Simulation summary

r²SCAN+rVV10 predicts that the neutral V$_\text{Pb}$ defect (site 1 of 3) in trigonal Pb$_3$Zr$_2$TiO$_9$ (P3m1) (cell size N$_{atoms}$ = 30) (remark: doubtful: the moment doesn't fit the electron count, so bands are partly filled on this k-mesh) has a computed largest energy gap near the Fermi level of 3.230 eV and a computed highest occupied to lowest unoccupied eigenvalue gap of 0.000 eV.

DFT-HSE06 predicts that the O$_\text{N}$ defect (site 1 of 6) in monoclinic ordered In$_{0.625}$Al$_{0.375}$N (Pm) (1 in every 16 substituted) has a computed largest energy gap near the Fermi level of 1.724 eV and a computed highest occupied to lowest unoccupied eigenvalue gap of 0.000 eV.

DFT-HSE06 gives rhombohedral HfAuN (R$\bar{3}$m) a computed largest energy gap near the Fermi level of 0.278 eV and a computed highest occupied to lowest unoccupied eigenvalue gap of 0.278 eV.

B1WC gives monoclinic Be$_2$Hg$_5$Te$_7$ (Cm) a computed largest energy gap near the Fermi level of 0.404 eV and a computed highest occupied to lowest unoccupied eigenvalue gap of 0.404 eV.

AK13 gives N substituting for O (site 1 of 2) in CsK2YbP2O8 (P-3m1) (1 in 16) (remark: 4f levels left out; 4f moments left out) a computed largest energy gap near the Fermi level of 5.046 eV and a computed highest occupied to lowest unoccupied eigenvalue gap of 0.000 eV.

rev-vdW-DF2 predicts that the Ga$_\text{Ti}$ defect (site 1 of 2) in orthorhombic TiGeO$_4$ (Pmmm) (1 in every 8 substituted) has a computed largest energy gap near the Fermi level of 1.262 eV and a computed highest occupied to lowest unoccupied eigenvalue gap of 0.000 eV.

HISS+SOC gives monoclinic AsS$_2$ (P2$_1$) a computed largest energy gap near the Fermi level of 2.611 eV and a computed highest occupied to lowest unoccupied eigenvalue gap of 2.611 eV.

HSE06+D3(BJ) predicts that triclinic H$_2$VSeO$_5$ (P$\bar{1}$) (remark: doubtful) has a computed largest energy gap near the Fermi level of 3.319 eV.

rev-vdW-DF2 gives triclinic AlPS$_3$Se (P1) a computed largest energy gap near the Fermi level of 2.063 eV and a computed highest occupied to lowest unoccupied eigenvalue gap of 2.063 eV.

DD-RSH-CAM predicts that the O$_\text{Cl}$ defect (1-fold site) in monoclinic PtTeCl$_2$ (P2$_1$/m) (1 in every 16 substituted) (remark: doubtful) has a computed largest energy gap near the Fermi level of 1.208 eV.

HSE06+D3(BJ) predicts that the Bi$_\text{S}$ defect (next to 2 Sc and 1 Ta) in monoclinic ScTaS$_4$ (P2/m) (1 in every 16 substituted) has a computed largest energy gap near the Fermi level of 0.383 eV and a computed highest occupied to lowest unoccupied eigenvalue gap of 0.000 eV.

Experiment gives undoped B2O3 (α, hexagonal, P3121) a band gap of 9.0 eV. DD-r²SCANH gives the Br$_\text{O}$ defect (3-fold site) in β-boron oxide (Cmc2$_1$) (1 in every 18 substituted) a computed largest energy gap near the Fermi level of 5.007 eV, a computed highest occupied to lowest unoccupied eigenvalue gap of 4.265 eV, a net spin magnetisation per cell of 1 Bohr magnetons and a maximum site-projected spin moment of 0.153 Bohr magnetons.